r²SCAN run on Al2GaBN4 in Pc finished: net magnetic moment μ = 0.00 μ_B/atom
r2SCAN+U run on copper gold chromium oxide CuAuCrO5 in P21/m finished: net magnetic moment μ = 0.00 μ_B/atom
r2SCAN+U run on calcium iron oxide CaFe2O4 in P21 finished: net magnetic moment μ = 0.00 μ_B/atom
r2SCAN+rVV10 run on hafnium tantalum oxide HfTa2O7 in Pna21 finished: net magnetic moment μ = 0.00 μ_B/atom
r²SCAN run on silver niobium oxide AgNbO4 in Immm finished: net magnetic moment μ = 0.00 μ_B/atom
r²SCAN run on strontium aluminum sulfide Sr2AlS3 in Pmc21 finished: net magnetic moment μ = 0.00 μ_B/atom
r²SCAN run on Sr5As2O2 in Ima2 finished: net magnetic moment μ = 0.00 μ_B/atom
r2SCAN+U run on molybdenum rhenium oxide Mo3ReO12 in Pc finished: net magnetic moment μ = 0.00 μ_B/atom
r²SCAN run on Co4Ni4LaCa7N8 in Pmm2 finished: net magnetic moment μ = 0.13 μ_B/atom
r²SCAN run on actinium iridium phosphide AcIrP in P213 finished: net magnetic moment μ = 0.00 μ_B/atom
r²SCAN run on iron gold silicide FeAuSi2 in P4/mmm finished: net magnetic moment μ = 0.00 μ_B/atom
r²SCAN run on LuGa3O6 in R-3m finished: net magnetic moment μ = 0.00 μ_B/atom